Compound & Symmetry & System & Functional & Remark & ΔE$_{rxn}$ per atom removed (overall reaction) [eV] \\
\hline
α-AlF3(11-20) & - & reaction Al* + 3 F* + 2 Sn(acac)2(g) → Al vacancy + AlF(acac)2(g) + 2 SnF(acac)(g) at a top Al atom (originally bonded to 5 F), 1.39 nm² cell & HSE06-D3(BJ)//r²SCAN+rVV10 & r2SCAN+rVV10 missed its lab check on which materials etch & 2.35 \\
m-HfO$_{2}$($\bar{1}$11) chlorinated to 9.2 Cl per nm² & - & reaction Hf* + 4 Cl* + 3 HBr(g) → Hf vacancy + HfClBr3(g) + 3 HCl(g) at a top Hf atom (originally bonded to 4 O and 3 Cl), 1.31 nm² cell & rev-vdW-DF2//r²SCAN+rVV10 & r2SCAN+rVV10 missed its lab check on which materials etch; includes the strain of a crowded layer; may include a rearrangement of the surface & 0.81 \\
bulk solid ZrF$_{4}$ & C2/c & etch reaction ZrF4(s) + 3 CH3OH(g) → ZrF(OCH3)3(g) + 3 HF(g) & rev-vdW-DF2//r²SCAN+rVV10 & only r2SCAN+rVV10 has a lab check's verdict & 3.15 \\
fluorinated α-Al$_{2}$O$_{3}$(0001) with 10.2×10¹⁴ F/cm² & - & reaction Al* + 3 F* + 2 SiH4(g) → Al vacancy + AlH2F(g) + 2 SiH3F(g) at a top Al atom (originally bonded to 3 F and 3 O), in a rebuilt form of the surface, 1.37 nm² cell & r²SCAN+rVV10 & this method missed its lab check on which materials etch; the starting site has a lower form; the surface has many rebuilt forms, and lower ones may exist & 5.88 \\
amorphous HfF4 & - & reaction Hf* + 4 F* + 3 SiI4(g) → Hf vacancy + HfFI3(g) + 3 SiFI3(g) at a top Hf atom (originally bonded to 6 F), 1.39 nm² cell & HSE06-D3(BJ)//r²SCAN+rVV10 & r2SCAN+rVV10 missed its lab check on which materials etch; one site of one small amorphous model & 2.25 \\
ZrF$_{4}$ (β polymorph), ($\bar{1}$11) surface & - & reaction Zr* + 4 F* + HCl(g) → Zr vacancy + ZrF3Cl(g) + HF(g) at a top Zr atom (originally bonded to 6 F), 1.80 nm² cell & HSE06-D3(BJ)//r²SCAN+rVV10 & r2SCAN+rVV10 missed its lab check on which materials etch & 2.56 \\
LaF$_{3}$(0001) surface & - & reaction La* + 3 F* + iPrOH(g) → La vacancy + LaF2(OiPr)(g) + HF(g) at a top La atom (originally bonded to 9 F), 1.33 nm² cell & r²SCAN+rVV10 & this method missed its lab check on which materials etch & 6.94 \\